{"compound": "Ge₄SiC", "space_group": "P3m1, #156", "method": "GFN1-xTB (tight binding)", "density of electronic states g(E) within roughly 0.2 eV on either side of the Fermi level [states/eV per atom]": 0.124, "stiffness matrix element C11 [GPa]": -103.4, "stiffness matrix element C12 [GPa]": 282.6, "stiffness matrix element C13 [GPa]": 48.78, "stiffness matrix element C33 [GPa]": 174.6, "stiffness matrix element C44 [GPa]": -23.00}